ordered Sn<sub>0.75</sub>Si<sub>0.25</sub>O<sub>2</sub> [R-3]
functional: M06-2X
calculated band gap: 7.14 eV

MnHfSb<sub>2</sub> [P-3m1]
functional: PBEsol+SOC
density of states within about 0.4 eV of the Fermi energy: 0.567 states/eV per atom
largest atomic spin magnetic moment: 3.620 Bohr magnetons
maximum on-site orbital magnetic moment (absolute value): 0.030 Bohr magnetons

ordered Sc<sub>0.5</sub>Ga<sub>0.5</sub>N [R-3m], -1% axial strain in the [0001] direction
functional: r²SCAN
volume per atom: 10.4 A^3/atom

ordered ZnSn<sub>0.5</sub>Si<sub>0.5</sub>As<sub>2</sub> [I-42m], -0.8% (001) biaxial strain
functional: AM05
remark: doubtful: the gap is so narrow that the bands may be crossed or inverted
calculated band gap: 0.02 eV